First-principles data

## Mn7Cs2As4Te2 (space group Fmm2)
r2SCAN+rVV10 results
remark: the magnetic order is undecided
net spin moment: 0.33 Bohr magnetons per atom

## AgEuSb (space group P63/mmc)
r2SCAN results
net spin moment: 2.33 Bohr magnetons per atom

## Rb2NaMnCl6 (space group P21/c)
PBE+U results
net spin moment: 0.40 Bohr magnetons per atom

## alpha-quartz GeO2 (space group P3121)
r2SCAN+U results
net spin moment: 0.00 Bohr magnetons per atom

## LaGeBr (space group P-3m1)
vdW-DF-cx results
net spin moment: 0.00 Bohr magnetons per atom

## LiOsIF5 (space group P4/n)
r2SCAN results
net spin moment: 0.00 Bohr magnetons per atom

## Mn2NI (space group R-3m)
r2SCAN results
net spin moment: 0.00 Bohr magnetons per atom

## BeTaB (space group Pnma)
r2SCAN results
net spin moment: 0.00 Bohr magnetons per atom

## Al2Ca3Te2O12 (space group P1)
r2SCAN results
net spin moment: 0.00 Bohr magnetons per atom

## LaAs5 (space group P21/m)
r2SCAN results
net spin moment: 0.00 Bohr magnetons per atom

## calcium hafnium sulfide (space group Pnma)
r2SCAN results
net spin moment: 0.00 Bohr magnetons per atom

## Mg2Zn2TeSe3 (space group Fmm2)
HSEsol results
net spin moment: 0.00 Bohr magnetons per atom

## Re2TaB6 (space group R-3m)
r2SCAN results
net spin moment: 0.00 Bohr magnetons per atom

## VAgF7 (space group P21)
r2SCAN+U results
net spin moment: 0.02 Bohr magnetons per atom

## Mn2KF6 (space group C2)
r2SCAN results
remark: the magnetic order is undecided
net spin moment: 1.00 Bohr magnetons per atom

## Tl3Mg4Gd (space group Amm2)
r2SCAN results
net spin moment: 0.00 Bohr magnetons per atom

## SrCuScSe3 (space group Cmcm)
r2SCAN+rVV10 results
net spin moment: 0.00 Bohr magnetons per atom

## potassium triiodide (space group P4/mmm)
r2SCAN results
net spin moment: 0.00 Bohr magnetons per atom

## CuMn2LiP2 (space group P-4m2)
HSE06 results
net spin moment: 0.00 Bohr magnetons per atom

## Re3SbS3 (space group R-3)
r2SCAN results
net spin moment: 0.00 Bohr magnetons per atom

## CuAl (space group P4/mmm)
r2SCAN results
net spin moment: 0.00 Bohr magnetons per atom

## BaAuP (space group P-6m2)
r2SCAN results
net spin moment: 0.00 Bohr magnetons per atom

## Al3Co2Fe (space group P4/mmm)
r2SCAN results
net spin moment: 0.00 Bohr magnetons per atom

## HgLu3C (space group Pm-3m)
r2SCAN results
net spin moment: 0.14 Bohr magnetons per atom